First-principles data

Crystal; Symmetry; Theory; Result
L12 VIr3; -; HSE12s; "density of electronic states g(E) within roughly 0.2 eV on either side of the Fermi level 0.323 states/eV per atom; Fermi velocity averaged over the Fermi surface 7.083 10⁵ m/s"
LaYIrGa; Amm2; GGA-PBEsol; "density of electronic states g(E) within roughly 0.2 eV on either side of the Fermi level 0.832 states/eV per atom; Fermi velocity averaged over the Fermi surface 3.146 10⁵ m/s; Voigt–Reuss–Hill shear modulus 22.17 GPa; E_VRH 61.10 GPa; isotropic Poisson ratio (VRH) 0.378; polycrystalline longitudinal sound velocity 3.604 km s⁻¹"